* MgCd4Zn2Te7 [Imm2]: hybrid DFT (HSE06) computed minimum vertical band gap 1.824 eV
* Cd5ZnS3Te3 [Cm, monoclinic]: mTASK computed minimum vertical band gap 2.160 eV
* Cd2Zn4S2TeSe3 [Cm, monoclinic]: DFT (PBEsol) computed minimum vertical band gap 0.742 eV
* HfZrTiPtS8 [P2/m, monoclinic]: DFT-LDA computed minimum vertical band gap 0.350 eV
* C3H3N3S3 [P-1, triclinic], pressurized to 1 GPa: DFT-LDA computed minimum vertical band gap 1.870 eV
* Cd2TeSO8 [P-4m2, tetragonal]: TASK computed minimum vertical band gap 3.860 eV
* SrBi2TiO6 [R3, rhombohedral], pressurized to 3 GPa: DFT (PBEsol) computed minimum vertical band gap 2.835 eV
* CsTlLi2Br4 [I-42m, tetragonal]: HSEsol computed minimum vertical band gap 4.508 eV, directional harmonic mean hole mass ⟨1/m_h*⟩⁻¹ 1.446 m_0
* Ba2HfSe4 [P2_1/m, monoclinic], shear strain of +1.12% between the [100] and [010] directions: hybrid DFT (HSE06) computed minimum vertical band gap 2.999 eV, strain energy per atom 0.009 meV per atom, τ_shear 0.009 GPa
* SbPbF7 [P-1, triclinic], pressurized to 4 GPa: DD-RSH-CAM+SOC computed minimum vertical band gap 7.571 eV
* AlSH [P1, triclinic], lattice parameters set to GaSH values: HSE06+D3(BJ) computed minimum vertical band gap 3.555 eV
* MgCdSSe [R3m, rhombohedral]: DFT (PBEsol) computed minimum vertical band gap 1.172 eV
* MgHg4Se2Te3 [I-4m2, tetragonal]: hybrid DFT (HSE06) computed minimum vertical band gap 0.457 eV
* Cs2PbHfSe4 [P2/m]: hybrid DFT (HSE06) computed minimum vertical band gap 1.397 eV
* ordered Ga0.8Al0.2As [I-4, tetragonal], (001) in-plane biaxial strain of +1.5%: GW (G0W0@PBE) computed minimum vertical band gap 1.303 eV; vs experiment: Ga0.8Al0.2As (alloy, F-43m): band gap 1.7 eV (film, host layers of quantum well solar cell)
* Pb2Cd2S3Se [Pmm2, orthorhombic]: SCAN computed minimum vertical band gap 1.256 eV